* one Bi atom on substrate-free graphene with a hexagonal six-atom vacancy whose 6 undercoordinated edge atoms are exchanged for N, adatom binding site, substrate supercell of 66 atoms: r²SCAN+rVV10 vacuum level on the atom's side minus Fermi level 4.08 eV
* an adlayer of CHC on Ni-terminated δ-Ni2Si(100) (axes b < a < c), 1.05 nm² cell: rev-vdW-DF2 surface work function at 3.8 adsorbates/nm² 4.60 eV, average Bader charge per adsorbate at a coverage of 3.8 nm⁻² -1.06 e, surface work function at 4.8 adsorbates/nm² 4.25 eV, average Bader charge per adsorbate at a coverage of 4.8 nm⁻² -0.99 e, surface work function at 5.7 adsorbates/nm² 3.97 eV, average Bader charge per adsorbate at a coverage of 5.7 nm⁻² -0.92 e
* overlayer of CH$_3$O on Si-terminated HfSi(210) (b < c < a setting), surface cell area 1.07 nm²: rev-vdW-DF2 (remark: the surface itself rearranges) surface work function at 9.4 adsorbates/nm² 2.97 eV, average Bader charge per adsorbate at a coverage of 9.4 nm⁻² -0.66 e
* CH overlayer on ScSi(010) (mixed Sc/Si termination, c < a < b), surface cell area 1.16 nm²: rev-vdW-DF2 (remark: the program warned about an electronic state) surface work function at 6.9 adsorbates/nm² 3.56 eV, average Bader charge per adsorbate at a coverage of 6.9 nm⁻² -1.74 e, surface work function at 7.7 adsorbates/nm² 3.51 eV, average Bader charge per adsorbate at a coverage of 7.7 nm⁻² -1.77 e, surface work function at 8.6 adsorbates/nm² 3.50 eV, average Bader charge per adsorbate at a coverage of 8.6 nm⁻² -1.77 e
* pseudomorphic V overlayer on Al(110), θ = 2 ML: r²SCAN+rVV10 WF 3.97 eV, shortest distance between the first layer and substrate Al atoms 2.74 Å, magnitude of the Hirshfeld spin moment per top-layer atom 2.47 Bohr magnetons, top-layer d-band center, ε$_d$ − E$_F$ 1.00 eV
* an adlayer of NH on Ru(0001), 1.02 nm² cell: rev-vdW-DF2 (remark: a forced packing, past saturation) surface work function at 16.7 adsorbates/nm² 2.35 eV, average Bader charge per adsorbate at a coverage of 16.7 nm⁻² -0.58 e
* CoSi2 (Fm-3m), free-standing 3.07 nm thick (111) film, 30 atomic layers, both faces Si-terminated and cut 0.77 Å above the next Co layer: r2SCAN meta-GGA (remark: this method missed its lab check on elements' work functions) work function Φ 5.23 eV
* an adlayer of NH on Co/Si-terminated CoSi(100), 1.17 nm² cell: rev-vdW-DF2 (remark: the surface itself rearranges; at best metastable in rev-vdW-DF2) surface work function at 15.4 adsorbates/nm² 3.96 eV, average Bader charge per adsorbate at a coverage of 15.4 nm⁻² -1.24 e, surface work function at 16.2 adsorbates/nm² 4.04 eV, average Bader charge per adsorbate at a coverage of 16.2 nm⁻² -1.23 e, surface work function at 17.1 adsorbates/nm² 3.97 eV, average Bader charge per adsorbate at a coverage of 17.1 nm⁻² -1.22 e